PBEsol gives TiCuAg₃Al in Amm2, orthorhombic a volume of 15.3 Å^3/atom.
LDA gives Fe₃Cu in P6₃/mmc, hexagonal a volume of 10.2 Å^3/atom.
r²SCAN+rVV10 gives LaNi in Cmcm, orthorhombic (under biaxial strain of +2% in the (001) plane) a near-Fermi-level density of states (DOS, window half-width ≈ 0.2 eV) of 0.844 states/eV per atom, a mean carrier speed at the Fermi energy of 3.979 10⁵ m/s, a strain energy per atom of 2.653 meV atom⁻¹ and a mean in-plane stress σ∥ (positive = tensile) of 0.933 GPa.
PBEsol+DMFT gives ZnRh7 in Fm-3m a largest long-lived d-shell local moment in the paramagnetic state of 0.120 Bohr magnetons, a largest instantaneous d-shell magnetic moment of 1.329 Bohr magnetons and a quasiparticle mass enhancement 1/Z of 1.225.
r²SCAN0 predicts that CuBi₂S₃F in P2₁/m, monoclinic (under uniaxial strain of +2% in the [010] direction, other dimensions fixed) (remark: doubtful) has a theoretical band-gap energy of 1.36 eV.
EAM (force field) predicts that TaW₄ in I4/m, tetragonal has an arithmetic mean of the Voigt and Reuss shear moduli of 135.6 GPa, an E_Hill of 350.2 GPa, a stiffness matrix element C11 of 458.3 GPa, a stiffness matrix element C12 of 185.6 GPa, a stiffness matrix element C13 of 197.1 GPa and a stiffness matrix element C33 of 445.9 GPa. Measurements on Ta0.2W0.8 (alloy, Im-3m) find a Young's modulus of 321 GPa (polycrystal, powder metallurgy, read from smoothed curve).
r²SCAN gives RuRhNiAg in Cmm2, orthorhombic (same cell size and shape as RuRhNiCu) a near-Fermi-level density of states (DOS, window half-width ≈ 0.2 eV) of 1.091 states/eV per atom and a mean carrier speed at the Fermi energy of 3.342 10⁵ m/s.
PBEsol gives TlLaIn₂Cl₆ in R3, rhombohedral (remark: doubtful) a volume of 34.2 Å^3/atom.
HSE06 gives HfAgSiAs in P4/nmm, tetragonal a near-Fermi-level density of states (DOS, window half-width ≈ 0.2 eV) of 0.150 states/eV per atom.
r²SCAN gives Sc2AlCo3 in R-3m a calculated density of 5.824 g/cm^3, a ⟨dNN⟩ of 2.523 Å, a cell parameter a of 5.041 Å, a c lattice constant of 11.41 Å and a mean distance d_avg of the 6 nearest atoms from the Al site of 2.395 Å.
HSE06 predicts that Mg3ZnN2O in P4/mmm has a lowest zone-centre optic mode frequency (negative when imaginary) of 154.4 1/cm.
PBEsol predicts that ilmenite-type ZnTiO₃ in R3̄, rhombohedral (-1% uniaxial strain parallel to [0001]) has a volume of 10.2 Å^3/atom.
SevenNet-l3i5 (machine-learned potential) predicts that CsRbO₂ in C2/c, monoclinic has an enthalpy of formation of -1.00 eV/atom.
MACE-MPA-0 (machine-learned potential) gives Pd₂CoSn₄ in C2/m, monoclinic an enthalpy of formation of -0.29 eV/atom.
PBEsol+SOC gives Fe₅GaSi₂ in I4/mmm, tetragonal (same cell size and shape as Fe₅GaGe₂) a near-Fermi-level density of states (DOS, window half-width ≈ 0.2 eV) of 0.543 states/eV per atom, a largest atomic spin magnetic moment of 2.387 Bohr magnetons and a maximum absolute site-resolved orbital moment m_orb of 0.052 Bohr magnetons.
r²SCAN predicts that V₂PdAuS₄ in P312, trigonal (+0.5% uniaxial strain parallel to [0001]) has a volume of 16.4 Å^3/atom.